First-principles data

Q: What does DFT-r2SCAN give for ZnSe:As (F-43m, N_As = 6.9×10²⁰ cm⁻³, 3.12% of Se sites) (regular array of uncharged dopant atoms, r2SCAN-optimized cell of the undoped host, site point group -43m) (remark: not checked against measurements)?
A: The average distance from As to its nearest neighbors is 2.388 angstrom, the off-centre displacement of arsenic is 0.00 angstrom and the mean NN distance d<sub>NN</sub> of the replaced atom (undoped host) is 2.454 angstrom.